DFT results

amorphous GaZnO_x (Ga/Zn = 1/1), Ga atom (neighbours O at 1.80, 1.81, 1.87 and 1.94 Å; nearest metal Zn at 3.11 Å; 3.86 Å from the defect) at an O vacancy holding one H (charge 0; as H on metal; the missing O was bonded to 2 Ga and 2 Zn; nearest metals Ga at 1.7 Å, Ga at 1.9 Å, Zn at 2.2 Å, Zn at 2.4 Å and Zn at 3.5 Å) / r2SCAN (remark: not checked against measurements; a learned potential made the glass; this method's Ga and In couplings were 30 to 70% too small in two measured radicals; the isotropic part lacks core polarization; this form is never the stable one in HSE06) / a_iso for ⁶⁹Ga 68.4 MHz / ⁶⁹Ga hyperfine tensor eigenvalue closest to zero 65.5 MHz / intermediate-magnitude principal value of the ⁶⁹Ga hyperfine tensor 65.8 MHz / largest-magnitude principal component of the gallium-69 hyperfine interaction 74.0 MHz
amorphous In-Ga-Zn oxide (In:Ga:Zn = 1:1:2), Ga atom (neighbours O at 1.89, 1.96 and 2.20 Å; H at 1.79 Å; nearest metal Ga at 2.83 Å; 1.79 Å from the defect) with the most spin in its sphere at an O vacancy holding one H (charge 0; as H on metal; the missing O was bonded to 1 In, 1 Ga and 1 Zn; nearest metals In at 2.0 Å, Zn at 2.2 Å, Ga at 2.4 Å, Zn at 3.1 Å and Zn at 3.2 Å) / r2SCAN (remark: not checked against measurements; a learned potential made the glass; it may ionize in a larger cell; this method's Ga and In couplings were 30 to 70% too small in two measured radicals; the isotropic part lacks core polarization; this form is never the stable one in HSE06) / a_iso for ⁶⁹Ga 3445 MHz / ⁶⁹Ga hyperfine tensor eigenvalue closest to zero 3390 MHz / intermediate-magnitude principal value of the ⁶⁹Ga hyperfine tensor 3398 MHz / largest-magnitude principal component of the gallium-69 hyperfine interaction 3547 MHz
InGaZnO4 (amorphous, quench rate = 3 K/ps), Ga atom (neighbours O at 1.80, 1.82 and 1.83 Å; nearest metal Ga at 2.59 Å; 1.74 Å from the defect) at an O vacancy holding one H (charge 0; as H on metal; the missing O was bonded to 3 Ga; nearest metals Ga at 1.7 Å, Ga at 1.9 Å, Ga at 2.2 Å, Ga at 3.0 Å and Zn at 3.4 Å) / r2SCAN (remark: not checked against measurements; a learned potential made the glass; this method's Ga and In couplings were 30 to 70% too small in two measured radicals; the isotropic part lacks core polarization; this form is never the stable one in HSE06) / a_iso for ⁶⁹Ga 549 MHz / ⁶⁹Ga hyperfine tensor eigenvalue closest to zero 498 MHz / intermediate-magnitude principal value of the ⁶⁹Ga hyperfine tensor 503 MHz / largest-magnitude principal component of the gallium-69 hyperfine interaction 646 MHz
amorphous GaZnO_x (Ga/Zn = 5/1), Ga atom (neighbours O at 1.84, 1.87, 1.92, 1.97 and 2.06 Å; nearest metal Ga at 2.76 Å; 4.27 Å from the defect) at interstitial H (charge 0; as unbonded H; nearest metals Zn at 2.4 Å, Ga at 2.6 Å, Ga at 2.7 Å, Ga at 2.7 Å and Ga at 2.8 Å) / LAK on r2SCAN geometries (remark: a learned potential made the glass; the isotropic part lacks core polarization; this form is never the stable one in HSE06) / a_iso for ⁶⁹Ga 27.0 MHz / ⁶⁹Ga hyperfine tensor eigenvalue closest to zero 24.9 MHz / intermediate-magnitude principal value of the ⁶⁹Ga hyperfine tensor 25.0 MHz / largest-magnitude principal component of the gallium-69 hyperfine interaction 31.2 MHz
amorphous In-Ga-Zn-O (In:Ga:Zn = 1:4:1), Ga atom (neighbours O at 1.78, 1.93 and 2.11 Å; nearest metal Ga at 2.99 Å; 2.85 Å from the defect) with the most spin in its sphere at an O vacancy holding one H (charge 0; as H on metal; the missing O was bonded to 1 In and 2 Ga; nearest metals Ga at 1.7 Å, In at 2.2 Å, Ga at 2.9 Å, Ga at 3.2 Å and Ga at 3.6 Å) / HSE06 on r2SCAN geometries (remark: not checked against measurements; a learned potential made the glass; it may ionize in a larger cell; this method's Ga and In couplings were 30 to 70% too small in two measured radicals; the isotropic part lacks core polarization; this form is never the stable one in HSE06) / a_iso for ⁶⁹Ga 3366 MHz / ⁶⁹Ga hyperfine tensor eigenvalue closest to zero 3310 MHz / intermediate-magnitude principal value of the ⁶⁹Ga hyperfine tensor 3313 MHz / largest-magnitude principal component of the gallium-69 hyperfine interaction 3476 MHz